Calculated properties

[rev-vdW-DF2] conversion of gaseous WO2Cl2 + 3 SiH4 into solid W and gaseous SiCl2 + 2 SiO + 6 H2 (remark: this method missed its lab check, putting depositions too far uphill): ΔE_elec of reaction = 3.20 eV, Gibbs free energy of reaction at 200 °C and 1 bar partial pressure of each gas = -0.06 eV, Gibbs free energy of reaction at 300 °C and 1 bar partial pressure of each gas = -0.68 eV, Gibbs free energy of reaction at 400 °C and 1 bar partial pressure of each gas = -1.31 eV
[RPBE on r2SCAN geometries] RhSi (space group Pnma), Fe substituting for Rh (Fe_{Rh}): μ(Fe) = 1.59 μ_B
[PBE0-D3(BJ)//ωB97X-D3(BJ)] gas-phase ion-pair formation e⁻ + MnCp(CO)(PF3) → MnCp(PF3)⁻ + CO⁺ + e⁻ (remark: not checked against measurements; a ground state's spin is unsure): minimum energy thermochemically required for the reaction at 0 K = 14.24 eV
[r2SCAN + T-matrix] AlN, Re substituting for Al (Re_{Al}), charge state +2, 2 unpaired electrons (remark: not checked against measurements; the defect's scattering is probably a little low; a charged defect's resonance can depend on the cell's size; leaves out scattering by the defect's spin or reorientation): lowest phonon resonance frequency (sharp or broad resonance) in the scattering phase shifts = 2.5 THz
[r2SCAN] MoSi2 (space group I4/mmm), free-standing (110) nanofilm (thickness 2.94 nm), slab of 13 atomic layers, ordered O adlayer (5.6 atoms/nm²) on the top surface, 300 K, transport along [1-1-1], projected onto atomic spheres: relative contribution of atomic layer 12 from the top (molybdenum and silicon) to the ballistic conductance = 5.9 %, relative contribution of atomic layer 13 from the top (molybdenum and silicon) to the ballistic conductance = 28.5 %
[rev-vdW-DF2] OH-terminated amorphous InGaZnO4 (6.9 OH nm⁻²), band of the O-H stretch of hydrogen-bonded OH bonded to two Zn (one mode per cell) at the reacting site before the step O-H* + O-AlMe2* → (O)2AlMe* + CH4 (earlier: AlMe3 monomer binds at O-H and loses Me as CH4), cell area 1.2 nm² (remark: one small patch, and a learned potential made the glass): average length of the bonds undergoing the stretching vibration = 0.990 Å
[CCSD(T)//ωB97X-D3(BJ)] gaseous BCl2(NEt2), name: dichloro(diethylamino)borane (remark: not checked against measurements; the ion is at best metastable): anion vertical electron detachment energy (VEDE) = 0.58 eV
[r2SCAN-D4/SMD//B3LYP-D4 with no outer waters] aqueous conversion of [Ru(C6H5O7)(OH)(H2O)2] (octahedral, triplet, ligand bound by 1 alcohol O and 2 carboxyl O, protonated at carboxyl O) to [Ru(C6H6O7)(OH)2(H2O)] (trigonal bipyramidal, singlet, ligand bound by 1 alcohol O and 1 carboxyl O, protonated at carboxyl O ×2), balanced by liquid water; ligand, in any protonation state: citrate (remark: not checked against measurements): Gibbs energy change under standard-state conditions at 25 °C = 38.7 kJ mol⁻¹
[ωB97M-V/SMD//B3LYP-D4 with no outer waters] [Pb(CH2N5)2(H2O)3] in water, roughly square pyramidal, singlet, ligand bound by 2 ring N; ligand, in any protonation state: 5-aminotetrazolate: lowest Wiberg bond order from Pb to the ligand's ring N = 0.35, highest Wiberg bond order from Pb to the ligand's ring N = 0.41, WBI_min(Pb–OH2) = 0.13, maximum Pb–OH₂ Wiberg bond index = 0.21
[r2SCAN+rVV10] bilayer of MoSiGeN4 (N-Si-N-Mo-N-Ge-N from the bottom) on MoSiGeN4 (N-Ge-N-Mo-N-Si-N from the bottom) in AbBcBbA AbBcBbA stacking, stacking sequence read from the bottom up, capital letters denote anions (remark: not checked against measurements): energy relative to AbBcBbA BcCaCcB stacking = 70.48 meV per unit cell, interlayer distance between facing atomic planes = 3.496 Å
[transition-state theory on RPBE//r2SCAN+rVV10] (001) SnF4, ligand transfer F* + TiCl4 → Cl* + TiFCl3, which hands Cl to a top Sn atom (originally bonded to 6 F; already with 1 Cl in place of as many F), 1.65 nm² surface cell (remark: r2SCAN+rVV10 missed its lab check on barriers; a lower path may exist; the saddle may be that of another motion): log10(rate/s⁻¹) per free site, from the gas at 1 Torr and 150 °C = -12.8, log10(rate/s⁻¹) per free site, from the gas at 1 Torr and 250 °C = -10.5, log10(rate/s⁻¹) per free site, from the gas at 1 Torr and 350 °C = -8.8
[PBE0-D3(BJ)/SMD//B3LYP-D4 with no outer waters] aqueous conversion of [La(C2H7O7P2)(H2O)7]²⁺ (capped square antiprismatic, singlet, ligand bound by 2 phosphoryl O, protonated at alcohol O and phosphoryl O ×3) to [La(C2H7O7P2)(H2O)8]²⁺ (capped square antiprismatic, singlet, ligand bound by 1 phosphoryl O, protonated at alcohol O and phosphoryl O ×3), balanced by liquid water; ligand, in any protonation state: 1-hydroxyethane-1,1-diphosphonate (remark: not checked against measurements): Gibbs energy change under standard-state conditions at 25 °C = 18.3 kJ mol⁻¹
[RPBE + defect scattering theory] CuAl (space group C2/m), interstitial F next to a vacancy of Cu, vacancy on the 4i Cu site whose nearest neighbor is Al at 2.38 Å, cell with β = 125° (remark: not checked against measurements): Tr(Δρ0)/(3c) (c → 0) = 15.0 μΩ cm per at.%
[RPBE] single ruthenium adatom at the Mn-substituted A step (square microfacet) of Ru(0001), Mn in every third edge site (remark: the same calculation in r2SCAN+rVV10 missed its lab check on barriers; the added element's arrangement is assumed): upper-terrace diffusion barrier (hopping) = 0.726 eV, migration barrier along the step bottom, by hopping = 1.304 eV, downhill hopping barrier across the step, from the upper edge = 0.883 eV, Schwoebel barrier for hopping over the step edge (descent saddle less terrace saddle) = 0.390 eV, step-descent barrier by exchange, from the upper step edge = 0.478 eV, saddle-point energy for step descent by exchange relative to the terrace-diffusion saddle point = -0.015 eV
[PBEsol ΔSCF on HSE06 geometries] a-HfO2-coated a-In3GaZn2O8, O atom (bonded to 1 Zn at 1.95 Å and 2 Hf at 2.09 to 2.16 Å; 3.1 Å from the defect's centre; 0.2 Å into the amorphous HfO2 from the interface) at interstitial O (charge -2; 0.8 Å into the amorphous In3GaZn2O8 from the interface) in a stack (remark: atoms' shifts narrowly missed their lab check; one small model of the interface; includes a wider rearrangement of the stack): oxygen 1s binding energy minus its average over the interior of the amorphous HfO2 lacking the defect = -0.22 eV, initial-state O 1s CLS vs. the mean line of the defect-free a-HfO2 interior = -0.07 eV, core-hole screening part of the oxygen 1s XPS peak shift from the mean position inside the defect-free amorphous HfO2 layer = -0.15 eV
[rev-vdW-DF2//r2SCAN+rVV10] Ge(100)-(2×1), with one H on each dimer atom, etch step (*Ge)2GeBr2 → the surface without it + GeBr2(g) (GeBr2 leaving; once the site has reacted with 1 HBr), 1.28 nm² cell (remark: r2SCAN+rVV10 missed its lab check on barriers; a lower path may exist; no saddle was found): reaction barrier height = 1.91 eV
[r2SCAN] amorphous In-Ga-Zn-O (In:Ga:Zn = 2:1:1), O atom (bonded to 1 In, 1 Ga and 1 Zn; 3.64 Å from the defect) at an O vacancy holding one H (charge +1; as H on metal; the missing O was bonded to 3 In and 1 Zn; nearest metals In at 2.0 Å, Zn at 2.0 Å, In at 2.3 Å, In at 2.4 Å and Ga at 3.2 Å) (remark: such values missed their lab check; a learned potential made the glass): C_Q(¹⁷O) = 4.99 MHz, ηQ = 0.74
[HISS] 4H-SiC (space group P63mc), Mg–vacancy complex (Mg_{Si}–Vac_{Si}), both on k sites of Si, spin moment 1 μB in charge state +1 and 0 μB in charge state 0 (remark: the spin is unsure; may be a broken-symmetry spin state; the same atoms are lower as another defect; this method missed its lab check): ε(1+/0) − Ev = 0.56 eV, Ec − ε(1+/0) = 3.12 eV
[binary-encounter-Bethe (BEB) theory on G0W0 levels//ωB97X-D3(BJ)] gaseous WOCl, name: chlorooxotungsten (remark: not checked against measurements): rate coefficient for ionization by electron impact (Maxwell–Boltzmann distribution, k_BT_e = 2 eV) = 3.2e-16 m³/s, rate coefficient for ionization by electron impact (Maxwell–Boltzmann distribution, k_BT_e = 3 eV) = 2.5e-15 m³/s, rate coefficient for ionization by electron impact (Maxwell–Boltzmann distribution, k_BT_e = 5 eV) = 1.5e-14 m³/s, rate coefficient for ionization by electron impact (Maxwell–Boltzmann distribution, k_BT_e = 10 eV) = 7.5e-14 m³/s
[PBE0-D3(BJ)/SMD//B3LYP-D4] the aqueous cleavage of the Si-O bond of Si(OH)3-OB(OH)2 (a cluster model of borosilicate glass) by H2PO4⁻, 3 further explicit waters, etchant at 1 mol/L, associative path (remark: this method missed its lab check): Gibbs energy change ΔG for forming the prereaction complex from the separated reactants at 25 °C = -6.9 kJ mol⁻¹, Gibbs free energy of the first transition state (Si-O bond formation) relative to the separated reactants at 25 °C = 23.6 kJ mol⁻¹, G(adduct intermediate) − G(separated reactants) at 25 °C = 20.0 kJ mol⁻¹, Gibbs energy of the Si–O cleavage/H-transfer transition state TS2 at 25 °C relative to the reactants at infinite separation = 45.9 kJ mol⁻¹, ΔG of the product complex vs. separated reactants (25 °C) = -2.1 kJ mol⁻¹
[r2SCAN] ZnSe, H interstitial (H_{i}), charge state +1: Q_Se (Bader, single atom at r = 1.5 Å from the defect centre) = -0.30 e, Q_Zn (Bader, single atom at r = 2.1 Å from the defect centre) = 0.76 e, average Bader charge of 3 Zn atoms 3.2 Å from the defect center = 0.80 e, Q_Se (Bader, single atom at r = 3.2 Å from the defect centre) = -0.79 e, average Bader charge of 2 Se atoms 3.3 Å from the defect center = -0.79 e, average Bader charge of 6 Se atoms 4.2 Å from the defect center = -0.80 e
[ωB97M-V//ωB97X-D3(BJ)] gas-phase dissociative ionization e⁻ + NbF5(NMe3) → NbF5⁺ + NMe3 + 2 e⁻ (remark: not checked against measurements): minimum energy thermochemically required for the reaction at 0 K = 14.55 eV
[finite-field PBEsol] SiO2(101) (α-cristobalite, 4.9 single silanols/nm²), those unreacted O-H bonds that were held in place (1 per cell) around the step O-SiMe3* + Al2Me6 → O-Al2Me5* + SiMe4 (earlier: SiMe3(NMe2) binds at O-H and loses NMe2 as HNMe2), cell area 1.6 nm² (remark: not checked against measurements; the product may have lower forms; each bond is taken as a local mode): total infrared stretching intensity after the reaction step, polarised perpendicular to the surface = 11 km/mol
[r2SCAN] GaN, Sc–vacancy complex (Sc_{Ga}–Vac_{N}), lowest-energy structure taken separately for each charge (remark: not checked against measurements): ε(1+/0) − Ev = 2.06 eV, pressure dependence of the (+1/0) level above EV, d(ET − EV)/dP = -4 meV/GPa, pressure coefficient of the depth of the (+1/0) charge transition level below the conduction band edge = 40 meV/GPa